Calculated properties

With transition-state theory on optB88-vdW//r²SCAN+rVV10, we obtain for (tert-butylimido)tris(dimethylamido)tantalum adsorbed on a full inhibitor layer of (dimethylamino)trimethylsilane (bound by SiMe3(NMe2) + H* → SiC3H9* + C2H7N; 2.8 per nm²), less one molecule per cell, on amorphous SiO2 with 4.1 OH/nm² (1.45 nm² cell) (remark: not checked against measurements; one patch of a glass that a learned potential made; the slab has a lower form; with estimated vibrations) a 150 °C rate constant for desorption as the intact molecule, as log10(k/s⁻¹) of 8.3, a 250 °C rate constant for desorption as the intact molecule, as log10(k/s⁻¹) of 10.5 and a 350 °C rate constant for desorption as the intact molecule, as log10(k/s⁻¹) of 12.0.
With transition-state theory on r²SCAN+rVV10, we obtain for HfCl4 adsorbed on a full inhibitor layer of pinacolborane (bound by HBpin → BC6H12O2* + ½ H2; 2.7 per nm²) on bare (110) face of tungsten (1.48 nm² cell) (remark: not checked against measurements; it binds more strongly between the inhibitors; rates may be too high at low temperature; with estimated vibrations) a 150 °C rate constant for desorption as the intact molecule, as log10(k/s⁻¹) of 12.6.
With transition-state theory on rev-vdW-DF2//r²SCAN+rVV10, we obtain for triisobutylaluminium adsorbed on a full inhibitor layer of butanethiol (bound by BuSH → C4H9S* + ½ H2; 5.7 per nm²), less one molecule per cell, on bare (0001) face of ruthenium (1.57 nm² cell) (remark: not checked against measurements; with estimated vibrations) a 150 °C rate constant for desorption as the intact molecule, as log10(k/s⁻¹) of 12.5.
With transition-state theory on r²SCAN+rVV10, we obtain for (1-ethyl-1,4-cyclohexadiene)(ethylbenzene)ruthenium adsorbed on a full inhibitor layer of pyridine (bound by pyridine → C5H4N* + ½ H2; 4.7 per nm²) on bare Cu(111) (1.48 nm² cell) (remark: not checked against measurements; with estimated vibrations) a 150 °C rate constant for desorption as the intact molecule, as log10(k/s⁻¹) of 11.9.
With transition-state theory on optB88-vdW//r²SCAN+rVV10, we obtain for Mo(CO)6 adsorbed on a full inhibitor layer of butylamine (bound by BuNH2 → C4H10N* + ½ H2; 5.6 per nm²) on TiN (100), bare (1.78 nm² cell) (remark: not checked against measurements; its electronic state is in doubt; with estimated vibrations) a 150 °C rate constant for desorption as the intact molecule, as log10(k/s⁻¹) of 12.7.
Calculations on tetrakis(dimethylamido)hafnium adsorbed on a full inhibitor layer of (dimethylamino)trimethylsilane (bound by SiMe3(NMe2) + H* → SiC3H9* + C2H7N; 3.1 per nm²), less one molecule per cell, on hydroxylated m-HfO2(-111) (2.3 terminal OH/nm², 2.3 bridging OH/nm²) (1.31 nm² cell) with transition-state theory on r²SCAN+rVV10 (remark: not checked against measurements; the reference layer relaxed to a lower form; with estimated vibrations) yield a 150 °C rate constant for desorption as the intact molecule, as log10(k/s⁻¹) of 11.7.
Calculations on H2 adsorbed on Si(100)-(2×1), with one H on each dimer atom, carrying the product of Mo(cht)(CO)3 → Mo(cht)(CO)2* + CO (1.18 nm² cell) with transition-state theory on optB88-vdW//r²SCAN+rVV10 (remark: not checked against measurements) yield a 150 °C rate constant for desorption as the intact molecule, as log10(k/s⁻¹) of 12.3, a 250 °C rate constant for desorption as the intact molecule, as log10(k/s⁻¹) of 12.3, a 350 °C rate constant for desorption as the intact molecule, as log10(k/s⁻¹) of 12.3 and a 450 °C rate constant for desorption as the intact molecule, as log10(k/s⁻¹) of 12.2.
Calculations on (cyclopentadienyl)tris(dimethylamido)hafnium adsorbed on 4H-SiC(0001):H (one Si–H bond per topmost Si) (0.98 nm² cell) with transition-state theory on ωB97M-V//r²SCAN+rVV10 (remark: not checked against measurements; on the hexagonally stacked one of this polytype's two terraces) yield a 150 °C rate constant for desorption as the intact molecule, as log10(k/s⁻¹) of 10.7 and a 250 °C rate constant for desorption as the intact molecule, as log10(k/s⁻¹) of 12.2.